First-principles data

formula	symmetry	theory	net magnetization [μB/atom]
PaOCl2	#55	r2SCAN meta-GGA	0.00
cerium europium chromium oxide (CeEuCr2O6)	#44	r²SCAN+U	0.70
MnPS	#14	r2SCAN meta-GGA	0.00
VSeBr	#12	r²SCAN+rVV10	0.67
C10H10Cl10Cu3N2	#2	r²SCAN+rVV10	0.03
NbP3O9	#9	r2SCAN meta-GGA	0.15
Mn-Fe compound MnFe3	#139	r2SCAN meta-GGA	1.92
Co5AlO8	R-3m	r²SCAN+U	0.00
lithium plutonium chloride (LiPuCl5)	#15	r²SCAN+U	0.57
lanthanum yttrium chromium oxide (LaYCr2O8)	#119	r²SCAN+U	0.17
cerium manganese chloride (CeMnCl6)	#12	r²SCAN+U+rVV10	0.62
rubidium protactinium chloride (RbPaCl5)	#15	r²SCAN+rVV10	0.00